With rev-vdW-DF2, we obtain for an ordered monolayer of the carboxylic acid C7H6O2 (R-COOH → RCOO* + H*, R = phenyl, H* on a surface anion) on bare rutile GeO2(110) (4.2 molecules per nm², 3 per cell) (remark: this kind of calculation missed its lab check; sensitive to the slab's thickness; such tilts were far too large) a mean tilt of the tails from the surface normal of 26.3 degrees.
Calculations on an ordered monolayer of the sulfonic acid C8H18O3S (R-SO3H → RSO3* + H*, R = octyl, H* on a surface anion) on clean MgO(100) surface (4.55 molecules per nm², 2 per cell) with rev-vdW-DF2 (remark: this kind of calculation missed its lab check; such tilts were far too large) yield a mean tilt of the tails from the surface normal of 38.5 degrees.
With rev-vdW-DF2, we obtain for an ordered monolayer of the carboxylic acid C12H24O3 (R-COOH → RCOO* + H*, R = 11-hydroxyundecyl, H* on a surface anion) on bare GaN(10-10) (4.06 molecules per nm², 2 per cell) (remark: this kind of calculation missed its lab check; such tilts were far too large) a mean tilt of the tails from the surface normal of 46 degrees.
With rev-vdW-DF2, we obtain for an ordered monolayer of the phosphonic acid C12H27O3P (R-PO(OH)2 → RPO3H* + H*, R = dodecyl, H* on a surface anion) on bare α-Al2O3(1-102) (2.74 molecules per nm², 2 per cell) (remark: this kind of calculation missed its lab check; such tilts were far too large; protons moved, so the layer isn't quite the equation's product) a mean tilt of the tails from the surface normal of 60.5 degrees.